Calculated properties

- BaCuZn<sub>3</sub> (I4mm): r²SCAN (remark: doubtful: the differences between the cells may be largely numerical noise or rounding) (ρλ)_avg over directions 12.60 10⁻¹⁶ Ω m²
- HfZrZnAg (P4mm): GGA-PBEsol (ρλ)_avg over directions 17.30 10⁻¹⁶ Ω m², basal-plane ρλ 15.21 10⁻¹⁶ Ω m², c-axis resistivity scaling figure of merit (ρ<sub>0λ</sub>) 23.89 10⁻¹⁶ Ω m², VRH Poisson's ratio 0.364, v<sub>L</sub> (polycrystal) 4.103 km/s, transverse acoustic velocity v<sub>T</sub> in polycrystalline form 1.898 km/s
- MgZrRuRh (P4mm): GGA-PBEsol (ρλ)_avg over directions 12.81 10⁻¹⁶ Ω m², basal-plane ρλ 14.18 10⁻¹⁶ Ω m², c-axis resistivity scaling figure of merit (ρ<sub>0λ</sub>) 10.74 10⁻¹⁶ Ω m², VRH Poisson's ratio 0.299, v<sub>L</sub> (polycrystal) 5.468 km/s, transverse acoustic velocity v<sub>T</sub> in polycrystalline form 2.930 km/s
- Mg2PtPd (I4/mmm): GGA-PBEsol (ρλ)_avg over directions 12.14 10⁻¹⁶ Ω m², basal-plane ρλ 14.68 10⁻¹⁶ Ω m², c-axis resistivity scaling figure of merit (ρ<sub>0λ</sub>) 9.023 10⁻¹⁶ Ω m², VRH Poisson's ratio 0.316, v<sub>L</sub> (polycrystal) 4.463 km/s, transverse acoustic velocity v<sub>T</sub> in polycrystalline form 2.313 km/s